the Σ3 (112) symmetric tilt grain boundary about the [1-10] axis in CsCl-type RuAl, with Ta substituting for Ru (2.29 solute atoms/nm²) was studied in r2SCAN meta-GGA (remark: the solute changed the boundary's structure), where its d_min(Ta-Ru) equals 2.47 angstrom, its d_min(Ta-Al) equals 2.70 angstrom, its Bader-analysis charge state of the tantalum solute (negative = electrons gained) equals 0.90 e and its expansion normal to the boundary relative to the clean boundary equals 0.06 angstrom. The recoil ejection of Si(CH3)2 from the surface of amorphous SiO2 with 4.1 Si-CH3 per nm² (15.83 eV center-of-mass recoil of Si(CH3)2 along the outward normal, with its Si atom 2.64 Å below the highest atom and 2 Si-O bonds to the substrate, cell area 1.45 nm², T = 0 K, one trajectory) was studied in r2SCAN molecular dynamics (remark: a learned potential made the glass), where its magnetization integrated over the atomic spheres of the Si(CH3)2 at 72.18 fs equals 0.00 Bohr magnetons, its magnetization integrated over the atomic spheres of the Si(CH3)2 at 89.35 fs equals 0.10 Bohr magnetons, its magnetization integrated over the atomic spheres of the Si(CH3)2 at 116.35 fs equals 0.00 Bohr magnetons, its magnetization integrated over the atomic spheres of the Si(CH3)2 at 150.71 fs equals 0.00 Bohr magnetons, its magnetization integrated over the atomic spheres of the Si(CH3)2 at 189.79 fs equals 0.00 Bohr magnetons and its magnetization integrated over the atomic spheres of the Si(CH3)2 at 233.27 fs equals 0.00 Bohr magnetons. Os substituting for Ga in beta-Ga2O3 (space group C2/m, monoclinic) (global-minimum configuration found for each charge state) was studied in DD-r2SCAN (remark: not checked against measurements), where its relaxation volume (charge state +1, electron reservoir at the VBM) equals 3.5 Å³ and its defect relaxation volume in charge state +1 at EF = E_CBM equals 10.7 Å³. Within PBE0-D3(BJ), gaseous Ru(chd)(CO)3 (chd: 1,3-cyclohexadiene) is found to have an electric dipole moment of 2.64 D, a HOMO energy (E_HOMO) of -6.57 eV, a theoretical energy gap between the HOMO and LUMO of 5.84 eV, a vibrational zero-point energy of 396.4 kJ/mol and a Sm° (T = 298 K) of 462 J/(mol K). the short-circuited CoSi2/o-Hf0.5Zr0.5O2/CoSi2 heterostructure (polar Pca2_1 phase, Co-terminated electrodes, all layers (001)-oriented) (8 cation planes thick, ordered alloy, fluorite-type CoSi2 strained to fit the film, abrupt single-domain model, polarization counted from cubic fluorite, polarized from bottom to top, with one O moved from the film's outermost layer into the electrode at the top interface, one per 53 Å², neutral cell, planes counted from the interface that the polarization points away from) was studied in r2SCAN+rVV10 (remark: not checked against measurements; the electrode is strained by up to 5.1%), where its layer-resolved out-of-plane cation–anion polar shift (cation layer 2) equals 0.34 angstrom, its layer-resolved out-of-plane cation–anion polar shift (cation layer 3) equals 0.35 angstrom, its layer-resolved out-of-plane cation–anion polar shift (cation layer 4) equals 0.35 angstrom, its layer-resolved out-of-plane cation–anion polar shift (cation layer 5) equals 0.35 angstrom, its layer-resolved out-of-plane cation–anion polar shift (cation layer 6) equals 0.36 angstrom and its layer-resolved out-of-plane cation–anion polar shift (cation layer 7) equals 0.38 angstrom. RhTaP (space group Pnma, orthorhombic) (geometry optimized at the r²SCAN level, axis convention b < a < c) was studied in r2SCAN+SOC + Boltzmann transport with a constant mean free path (remark: the same calculation in r2SCAN missed its lab check), where its weak-field ordinary Hall coefficient at 295 K with the magnetic field along the a axis equals 0.312 ×10⁻¹⁰ m³/C, its 295 K ordinary Hall coeff. (low field, B along b, − for electrons, + for holes) equals -6.24 ×10⁻¹⁰ m³/C, its normal Hall coefficient at 295 K in a weak magnetic field parallel to c (negative for n-type conduction) equals -3.99 ×10⁻¹⁰ m³/C and its direction-averaged ordinary low-field Hall coefficient RH at 295 K (negative for electrons) equals -3.31 ×10⁻¹⁰ m³/C. N2H4* → 2 NH2* on O-precovered Mo(110) (10.7 O/nm²) (slab area 1.12 × 10⁻¹⁴ cm² per cell) was studied in r2SCAN+rVV10//rev-vdW-DF2 (remark: the same calculation in rev-vdW-DF2 missed its lab check on clean surfaces' barriers; the layer has a lower arrangement that the search missed), where its activation energy (Ea) relative to the adsorbed reactant state equals 1.05 eV, its reverse activation barrier from the separately adsorbed products equals 3.55 eV and its ETS(covered) − ETS(clean), both relative to the gas phase equals 0.42 eV. Within ωB97M-V//ωB97X-D3(BJ), the gas-phase dissociative ionization e⁻ + SiHMe3 → SiMe3⁺ + H + 2 e⁻ (remark: not checked against measurements) is found to have a thermochemical threshold at 0 K of 10.10 eV. Within a collision-limit estimate on PBE0-D3(BJ), the gas-phase reaction BMe(OMe)2 → B(OMe)2 + Me (remark: not checked against measurements) is found to have a log10 of an upper bound on the high-pressure rate constant in s⁻¹ at 200 °C of -29.0, a log10 of an upper bound on the high-pressure rate constant in s⁻¹ at 300 °C of -20.7 and a log10 of an upper bound on the high-pressure rate constant in s⁻¹ at 400 °C of -14.9. Within LAK on r2SCAN geometries, a Zn atom (neighbours O at 1.97, 2.02, 2.03 and 2.05 Å; H at 1.71 Å; nearest metal Zn at 2.79 Å; 1.71 Å from the defect) at interstitial H (charge 0; as H on metal; nearest metals Zn at 1.7 Å, Zn at 2.1 Å, Zn at 2.5 Å, Zn at 2.8 Å and Zn at 3.1 Å) in amorphous In-Zn oxide (In:Zn = 1:3) (remark: a learned potential made the glass; the structure isn't a minimum in HSE06; the isotropic part lacks core polarization; this form is never the stable one in HSE06) is found to have an isotropic value of the ⁶⁷Zn hyperfine A tensor of -45.0 MHz, a principal ⁶⁷Zn hyperfine coupling constant of smallest magnitude of -22.4 MHz, a ⁶⁷Zn hyperfine tensor eigenvalue of second-largest magnitude of -46.2 MHz and a largest-magnitude ⁶⁷Zn A-tensor principal component of -66.5 MHz. Within HSE06 (relaxed in HSE06), the Cl_O defect in a-In-Ga-Zn-O with a cation ratio of In:Ga:Zn = 1:3:6 (at the oxygen site bound to gallium at 1.82 and 1.83 Å and to zinc at 1.98 Å before defect formation) (remark: a learned potential made the glass; not checked against measurements; one site in one model) is found to have an incorporation energy of ½Cl2 into the O vacancy (initial charge 0, final charge +1, Fermi energy at the CBM, negative if exothermic) of -0.52 eV and an incorporation energy of ½Cl2 into the O vacancy (initial charge +2, final charge +1, Fermi energy at the CBM, negative if exothermic) of -1.95 eV. N absorbed interstitially just under the (100) surface of Ir (N areal density 1.7 nm⁻², energetically preferred site in the top 2.15 Å of the solid) was studied in rev-vdW-DF2 (remark: this method missed its lab check on pure metals; the real surface reconstructs, unlike this one), where its nitrogen absorption energy (gas reference: NH3 minus 3/2 H2, negative for exothermic uptake) equals 2.89 eV and its E − E(N on surface) equals 2.23 eV. wurtzite AlN with Zn on 25% of the cation sites and Sn on 25% of the cation sites (stress-free, one quasi-random Al24Zn12Sn12N48 cell) was studied in HSE06 hybrid DFT (remark: this method missed its lab check), where its theoretical energy gap (counting any defect levels) equals 1.81 eV. the aqueous half-reaction [SeO2(OH)2] + 2 e⁻ ⇌ [SeO3]²⁻ + H2O was studied in PBE0-D3(BJ)/SMD//B3LYP-D4 with 12 explicit outer waters (remark: the method's mean absolute error on like measurements is 0.19 V; a structure keeps a stray imaginary mode; a species often fell apart among outer waters), where its standard reduction potential vs. SHE equals 0.74 V. interstitial C at the metastable form of the Σ5 (310)[001] symmetric tilt grain boundary in θ-CuAl2 (1 solute atom per 0.91 nm²) was studied in RPBE (remark: not checked against measurements; a lower structure may exist), where its ΔW_sep per solute atom (Rice-Wang), solute at the most stable site of either fracture surface, negative for embrittlement equals -0.02 eV. Br substituting for Se in free-standing monolayer 1T-PtSe2 was studied in HSE06 hybrid DFT (remark: such values missed their lab check), where its (1+/0) donor level above the valence band equals 0.93 eV, its donor ionization energy (1+/0) equals 1.05 eV, its (+1/0) charge transition level relative to the vacuum level equals -5.21 eV, its acceptor ionization energy (0/1-) equals 1.84 eV, its (0/1-) acceptor level below the conduction band equals 0.14 eV and its (0/-1) charge transition level relative to the vacuum level equals -4.29 eV. the gas-phase dissociative ionization e⁻ + APTES → CH3CH2OSi(O)(OCH2CH3)CH2CH2CH2NH2 + C2H5⁺ + 2 e⁻ (parent molecule: (3-aminopropyl)triethoxysilane) was studied in ωB97M-V//ωB97X-D3(BJ) (remark: not checked against measurements), where its thermochemical threshold at 0 K equals 11.85 eV. the reaction Al(C2H5)2Br* → Al(C2H5)Br* + C2H5* on Al-terminated Al3Ti(110) was studied in harmonic transition-state theory on rev-vdW-DF2 (remark: this method missed its lab check on barriers; no saddle, as the path falls straight to the products; a reactant or product has no intact minimum), where its log10 of the reverse rate constant in s⁻¹ at 300 °C, per site at unit coverages equals 10.7. Within ωB97M-V//ωB97X-D3(BJ), gaseous Hf(OEt)4 (name: tetraethoxohafnium) (remark: the ion is at best metastable) is found to have a contribution of hafnium 5d atomic orbitals to the molecular orbital holding the excess electron in the relaxed anion of 48 %, a contribution of hafnium 6s atomic orbitals to the molecular orbital holding the excess electron in the relaxed anion of 34 %, a contribution of oxygen 2p atomic orbitals to the molecular orbital holding the excess electron in the relaxed anion of 5 %, an added-electron orbital character not attributable to occupied free-atom shells (geometry-optimized anion) of 9 % and an excess-electron orbital RMS radius (optimised anion) of 2.0 angstrom. Within scalar-relativistic LDA, an isolated neutral Tc–Ba atom pair (lowest potential curve found, separated-atom asymptote set to zero) (remark: not checked against measurements) is found to have an interatomic potential at 0.8 Å of 647.3 eV, an interatomic potential at 0.9 Å of 409.3 eV, an interatomic potential at 1 Å of 260.7 eV, an interatomic potential at 1.1 Å of 164.9 eV, an interatomic potential at 1.2 Å of 104.7 eV and an interatomic potential at 1.3 Å of 65.86 eV. Tetrakis(dimethylamido)hafnium adsorbed on a full inhibitor layer of trichloro(propyl)silane (bound by Si(nPr)Cl3 + H* → SiC3H7Cl2* + HCl; 2.6 per nm²), less one molecule per cell, on amorphous Si3N4 with 4.3×10¹⁴ cm⁻² NH2 and 4.3×10¹⁴ cm⁻² NH (1.16 nm² of surface per supercell) was studied in transition-state theory on ωB97M-V//r2SCAN+rVV10 (remark: not checked against measurements; a better pose may have been missed; one patch of a glass that a learned potential made; the slab has a lower form; with estimated vibrations), where its lg(k_des/s⁻¹), molecular desorption, T = 150 °C equals 11.9. Within HSE06 on r2SCAN+rVV10 geometries, antipolar Pbca-HfO2 with 3.12% of the host cations replaced by gadolinium and 3.12% by tantalum (zero external stress, random alloy modelled by one Hf30GdTaO64 SQS) (remark: not checked against measurements) is found to have a ΔE vs. Pca2_1 of -13.3 meV per formula unit. Within B2GP-PLYP-D3(BJ)//ωB97X-D3(BJ), the gas-phase dissociative electron attachment e⁻ + SiCl2(OtBu) → SiCl(OtBu) + Cl⁻ (remark: not checked against measurements) is found to have a thermochemical threshold at 0 K of -0.77 eV. An O atom (bonded to 1 Ga and 2 Zn; 3.39 Å from the defect) at interstitial H (charge -1; as H on metal; nearest metals Zn at 1.7 Å, Ga at 1.7 Å, Ga at 3.1 Å, Ga at 3.4 Å and Zn at 3.5 Å) in amorphous mixed oxide of indium, gallium and zinc in the atomic proportions 2:2:1 was studied in r2SCAN meta-GGA (remark: such values missed their lab check; a learned potential made the glass; usually not the lowest form at this charge), where its oxygen-17 quadrupolar coupling C_Q equals 3.81 MHz and its asymmetry ηQ of the quadrupole coupling tensor equals 0.65.